Calculated properties

According to LDA, SrLi₂Na₂P₂ in R3̄m, no. 166 has a heat of formation of -0.73 eV atom⁻¹.

At the GAM level, SnGe₂ in Pnnm, no. 58 shows a volume per atom of 25.9 Å^3/atom.